Simulation summary

- LaAlGe in I4₁md, #109: r2SCAN compression modulus 76 GPa
- gamma-Fe₂SiO₄ in Fd-3m, #227, element: Fe: r2SCAN, calibrated Mössbauer isomer shift (IS) of iron-57 1.06 mm/s